Simulation summary

With r²SCAN+rVV10, we obtain for Pb3LaTe4 in Pm-3m a net magnetic moment μ of 0.00 μ_B/atom. With r2SCAN meta-GGA, we obtain for CdZn2O3 in Cmc21 a net magnetic moment μ of 0.00 μ_B/atom. Calculations on Zn3Ga2Si3N8 in P-4 with r²SCAN+rVV10 yield a net magnetic moment μ of 0.00 μ_B/atom. Calculations on tetragonal cesium tetraperoxotantalate (Cs3Ta(O2)4) in #121 with r²SCAN+rVV10 yield a net magnetic moment μ of 0.00 μ_B/atom. Calculations on tetragonal InTaN2 (indium tantalum nitride) in #122 with r2SCAN meta-GGA yield a net magnetic moment μ of 0.00 μ_B/atom. With r2SCAN meta-GGA, we obtain for NaSrNi2N2 in Pmmm a net magnetic moment μ of 0.00 μ_B/atom. Calculations on rhombohedral Ti3N2H in #160 with r2SCAN meta-GGA yield a net magnetic moment μ of 0.00 μ_B/atom. Calculations on K2(IO3)(NO3) in R3 with r2SCAN meta-GGA yield a net magnetic moment μ of 0.00 μ_B/atom. Calculations on rhombohedral Li5VB4 (lithium vanadium boride) in #166 with r2SCAN meta-GGA yield a net magnetic moment μ of 0.00 μ_B/atom. Calculations on cubic La6YTh intermetallic in #225 with GGA-PBEsol yield a net magnetic moment μ of 0.00 μ_B/atom. With r2SCAN meta-GGA, we obtain for spinel CdIn2O4 in Fd-3m a net magnetic moment μ of 0.00 μ_B/atom. With r²SCAN+rVV10, we obtain for tetragonal ThSbTe in #129 a net magnetic moment μ of 0.00 μ_B/atom. Calculations on trigonal lead bromide (PbBr2) in #164 with rev-vdW-DF2 yield a net magnetic moment μ of 0.00 μ_B/atom. Calculations on hexagonal Bi2Ge3O9 in #176 with r2SCAN meta-GGA yield a net magnetic moment μ of 0.00 μ_B/atom. Calculations on rhombohedral LiCuGe2Te3 in #160 with GGA-PBE yield a net magnetic moment μ of 0.00 μ_B/atom. With HSE06+D3, we obtain for 1T-platinum diselenide in #164 a net magnetic moment μ of 0.00 μ_B/atom.